tetragonal Sn3Au4Ba2Sb (P-4m2, #115) by r2SCAN meta-GGA → density 9.64 g cm⁻³
Ag2CuMgF6 (P21/c) by r2SCAN meta-GGA → density 5.72 g cm⁻³
SrYCuTeSe2 (Cmcm) by r2SCAN+rVV10 (remark: elastically unstable) → density 5.48 g cm⁻³
monoclinic Bi2Ca2O2Se3 (C2/m, #12) by r2SCAN meta-GGA (remark: elastically unstable) → density 6.13 g cm⁻³
monoclinic Ta3As (C2/c, #15) by r2SCAN meta-GGA → density 15 g cm⁻³
monoclinic GaPd2Mg8 (Cm, #8) by r2SCAN meta-GGA → density 3.74 g cm⁻³
tetragonal Pd3Ni (I4/mmm, #139) by r2SCAN meta-GGA → density 11.1 g cm⁻³
Y2Ni3PtSi4 (P-4m2) by r2SCAN meta-GGA → density 7.24 g cm⁻³
Li2Pd (P6/mmm) by r2SCAN meta-GGA → density 4.82 g cm⁻³
Y2Bi2O7 (Fd-3m) by r2SCAN meta-GGA → density 7.42 g cm⁻³
orthorhombic ordered SrGe1.5Si0.5 (Fmmm, #69) by r2SCAN meta-GGA (remark: elastically unstable) → density 4.61 g cm⁻³
orthorhombic Al4CaS7 (Pmn21, #31) by r2SCAN meta-GGA → density 2.22 g cm⁻³
LaY4 (R-3m) by r2SCAN meta-GGA → density 4.79 g cm⁻³
orthorhombic C12H12DyNaO12 (C2221, #20) by r2SCAN+rVV10 → density 2.34 g cm⁻³
trigonal Ta4Ca5O15 (P-3m1, #164) by r2SCAN meta-GGA → density 6.33 g cm⁻³
tetragonal Pt4MgBa2Sb3 (P-4m2, #115) by r2SCAN meta-GGA → density 10.1 g cm⁻³
tetragonal AuMnAsO (P4/nmm, #129) by r2SCAN meta-GGA (remark: elastically unstable) → density 7.65 g cm⁻³
monoclinic C8H16CuF6N4O4V (P2/c, #13) by r2SCAN+rVV10 → density 1.97 g cm⁻³
monoclinic PaCr2RbO8 (C2/m, #12) by r2SCAN meta-GGA → density 4.06 g cm⁻³
monoclinic C14H16Ag2F6N6O8S2 (C2/m, #12) by r2SCAN+rVV10 → density 2.26 g cm⁻³
Y3Fe2CoNi6 (R-3m) by r2SCAN meta-GGA → density 7.50 g cm⁻³
tetragonal Zn3PtSr2Ge4 (P-4m2, #115) by r2SCAN meta-GGA → density 7.09 g cm⁻³
TaNb3(PO4)6 (R3) by r2SCAN meta-GGA → density 3.49 g cm⁻³
Ba2PtGa7 (P-4m2) by r2SCAN meta-GGA → density 7.22 g cm⁻³